formula & space group & case & method & remark & result \\
\hline
molybdenum disilicide & No. 139 & Au on the Si site (Au_Si) & optB86b-vdW on r2SCAN geometries & not checked against measurements; may not be converged with the cell's size & defect formation energy of dissolved Au, chemical potentials fixed by bulk Au and bulk Si 2.55 eV \\
Mo(110) (clean surface) & - & surface Mo atom (bonded to 10 Mo, and to O and C of the adsorbate; level with the adsorbate-free surface's top heavy atom; one of 3 alike) beside intact adsorbed tricarbonyl(2,3-dimethylbutadiene)ruthenium, coverage = 0.89/nm2 & r2SCAN on r2SCAN+rVV10 geometries & at best metastable, as a reacted form is lower & net Bader charge of the molybdenum atom in the ground state 0.30 e; Bader charge on core-ionised Mo, counting the hole's positive charge -0.15 e; full span of initial-state Mo 3d5/2 XPS shifts within the set of like atoms (highest − lowest) 0.08 eV \\
single Ni adatom on monolayer MoS2 under 1.5% of biaxial tension & - & - & transition-state theory on HSE06//r2SCAN+rVV10 with r2SCAN+rVV10's prefactor & the same calculation in r2SCAN+rVV10 missed its lab check on barriers & hop frequency per pathway in the easiest direction at 25 °C 1.5 s⁻¹; hop frequency per pathway in the easiest direction at 100 °C 500 s⁻¹; hop frequency per pathway in the easiest direction at 250 °C 370000 s⁻¹; hop frequency per pathway in the easiest direction at 400 °C 1.4e+07 s⁻¹ \\
β-Si3N4(0001) surface with 6.0 NH2 and 6.0 NH groups per nm² & - & Ir atom (in C10H14IrO4; bonded to 4 O, and to 2 N of the surface) of the adsorbed product of the step N-H* + Ir(acac)3 → N-Ir(acac)2* + Hacac, coverage = 0.67/nm2 & HSE06 ΔSCF on r2SCAN+rVV10 geometries & its lab check passed, but had no case like this; its calibration, in a metal, may not carry over; the product may have lower forms; less sure for a transition metal in a compound & Ir 4f7/2 binding energy (referenced to the vacuum level of the adsorbate-free surface, calibrated to one measured line) 66.24 eV \\
IGZO & No. 10 & Mn on the Ga site (Mn_Ga), Ga and Zn ordered in rows, charge +2, spin 1, about Cs symmetry, nucleus: Zn with 4 O at 1.95 to 2.12 Å, 3.38 Å from the atom with the most spin, mean of 2 alike & DD-PBE0 on HSE06 geometries & the isotropic part lacks core polarization & isotropic hyperfine coupling constant of ⁶⁷Zn 2.68 MHz; axial hyperfine parameter b(⁶⁷Zn) (where A∥ = a + 2b) -0.24 MHz \\
C40 NbSi2(0001) / 7 atomic planes of Ta-terminated rock-salt TaN(111) / C40 NbSi2(0001) junction & - & stack listed bottom to top, 3:7:3 surface unit cells, maximum strain 0.6%, twist between close-packed rows of successive crystals 17° then 17° & r2SCAN & this method missed its lab check; an idealized interface; it has moments that may be an artifact & W_ad (TaN/upper NbSi2) 4.62 J/m^2 \\
MnP-type NiSi(010) / 4 atomic planes of hcp Ru(0001) / MnP-type NiSi(010) junction & - & stack listed bottom to top, 3:13:3 surface unit cells, maximum strain 2.8%, twist between close-packed rows of successive crystals 3° then 3° & r2SCAN & an idealized interface; a lower structure may exist & net Bader charge per unit area on the bottom NiSi layer 2.2 e/nm²; ruthenium net Bader charge per unit area -4.5 e/nm²; net charge per unit area of the upper NiSi from Bader analysis 2.2 e/nm² \\
adsorbed SiBrI on Si-terminated Mo3Si(110) & - & - & RPBE//rev-vdW-DF2 & the same calculation in rev-vdW-DF2 missed its lab check; some starts fell apart, so it may be short-lived & formation energy relative to HBr(g), SiH4(g), HI(g) and H2(g) -1.94 eV \\